DFT results

formula & space group & system & theory & remark & result \\
\hline
Al$_6$RhZn$_2$ & P$\bar{6}$2m, No. 189 & - & PBEsol+DMFT & - & calculated energy band gap 0.0 eV \\
CsKPb$_2$Tl$_2$ & P4mm, No. 99 & - & PBEsol & - & polycrystalline shear modulus in the Voigt-Reuss-Hill approximation 6.29 GPa; polycrystalline Young's modulus (Hill) 16.42 GPa; second-order elastic constant C$_{11}$ 25.34 GPa; second-order elastic constant C$_{12}$ 9.82 GPa; second-order elastic constant C$_{13}$ 10.18 GPa; second-order elastic constant C$_{33}$ 17.51 GPa \\
Ga$_2$Se$_6$Zn$_3$ & R3, No. 146 & - & r2SCAN & - & length of lattice vector a 6.867 Å; lattice parameter c 19.36 Å; crystallographic density D$_x$ 5.101 g/cm3; mean nearest-neighbor separation 2.408 Å; minimum distance from Se to its nearest neighbors 2.372 Å; maximum first-shell bond length around selenium 2.516 Å \\
MgCd4Te2Se3 & P1 & - & HSE06 & doubtful: it includes the strain energy of another functional's geometry & ΔE$_f$ -0.8 eV per atom \\
BHf$_4$N$_3$ & Pm$\bar{3}$m, No. 221 & - & HSE06 & - & near-Fermi-level density of states (DOS, window half-width ≈ 0.2 eV) 0.210 states/eV per atom \\
AsLaNi$_2$Sb & Cmcm, No. 63 & - & HISS & - & near-Fermi-level density of states (DOS, window half-width ≈ 0.2 eV) 0.283 states/eV per atom \\
Sc3Te2Se & P-3m1 & -1.5% uniaxial strain along [0001] & HSE06 & - & average volume per atom 23 Å³ per atom \\
LaPdIn2Si & Imm2 & - & r2SCAN & - & length of lattice vector a 4.296 Å; lattice parameter b 4.450 Å; lattice parameter c 11.62 Å; crystallographic density D$_x$ 7.522 g/cm3; mean nearest-neighbor separation 2.739 Å \\
S$_2$SiSnTe$_2$ & P2$_1$, No. 4 & - & BEEF-vdW & - & m$_e$* 2.47 m0 \\
AsCd$_3$ClI$_2$ & Pm, No. 6 & - & HSE06 & - & crystallographic density D$_x$ 4.591 g/cm3; mean nearest-neighbor separation 2.669 Å; length of lattice vector a 7.406 Å; lattice parameter b 4.521 Å; lattice parameter c 7.577 Å; conventional-cell β 91.03 deg \\
BaTiP2S8 & P-3 & - & PBEsol & - & second-order elastic constant C$_{13}$ 18.77 GPa; second-order elastic constant C$_{33}$ 56.46 GPa; second-order elastic constant C$_{44}$ 22.52 GPa; ν$_H$ 0.214; speed of sound (longitudinal, polycrystalline) 4.647 km/s; transverse acoustic velocity v$_T$ in polycrystalline form 2.802 km/s \\
monoclinic ordered Al$_{0.25}$In$_{0.5}$Ga$_{0.25}$P$_{0.25}$Sb$_{0.75}$ & Pm, monoclinic & - & rev-vdW-DF2 & doubtful: it includes the strain energy of another functional's geometry & ΔE$_f$ -0.1 eV per atom \\